Computed values

Compound	Space group	Method	Bulk modulus [GPa]
EuB2O4	R-3	r²SCAN	55
orthorhombic IrPd₂BiSbTe	No. 62	PBEsol	125
rhombohedral Na₂SiB₃	No. 166	r²SCAN	55
tetragonal Os₂Al₃	No. 139	r²SCAN	220
monoclinic ScZr₃C₃	No. 10	r2SCAN+rVV10	164
monoclinic AgSO₄ (silver(II) sulphate)	No. 11	r²SCAN	40
trigonal KSr₂YPtZn₃	No. 156	r2SCAN+rVV10	22
orthorhombic Pb₂SbF₇	No. 42	r²SCAN	60
orthorhombic CaMgS₂	No. 51	r²SCAN	69
orthorhombic La₂HfO₅	No. 62	r²SCAN	123
rhombohedral SrY₂Al₂Ge₂Te₃	No. 160	r2SCAN+rVV10	36
HfW3N6	P63/mcm	r²SCAN	241
rhombohedral TlFe(CO₃)(SeO₃)	No. 146	r2SCAN+U+rVV10	51
rhombohedral Nb₂InC (niobium indium carbide)	No. 166	PBEsol	164
cubic Mn₃₁OsN₃₂	No. 221	r²SCAN	205
KSr3SbO6	R-3c	r²SCAN	90
orthorhombic AgW₄N₆	No. 25	r²SCAN	197
monoclinic HoErOs₂B₄	No. 11	r2SCAN+rVV10	228
monoclinic Tl₄Sr₃O₅	No. 12	r²SCAN	32
tetragonal Ti₄CuAu₃	No. 99	r²SCAN	154
hexagonal Ba₇(BO₃)₃(PO₄)Te	No. 186	r²SCAN	51
tetragonal W₈Fe₂Al	No. 139	r²SCAN	256
trigonal CoNi₂	No. 164	r²SCAN	220
rhombohedral In₄Ga₃O₉(AsO₄)	No. 148	r²SCAN	108
monoclinic Y₉Co₈Ga₇	No. 6	r²SCAN	75
monoclinic PbZr₂O₆	No. 14	r²SCAN	170
orthorhombic Ca₅Au₂Tl₄	No. 55	r²SCAN	42
Ni6Ge3Sb	Amm2	r²SCAN	164
orthorhombic AcScS₃	No. 62	r2SCAN+rVV10	80
tetragonal Sc₂MoSi₂	No. 127	r²SCAN	134
delafossite AgScO₂	No. 166	r²SCAN	137
HfVAlC	P63mc	PBEsol	160